First-principles data

| Crystal | Space group | Theory | Lowest zone-center optical phonon frequency (negative if imaginary) [cm-1] |
|---|---|---|---|
| trigonal WSiC2 | P3m1 | PET-OMAD-S (machine-learned potential) | 120.3 |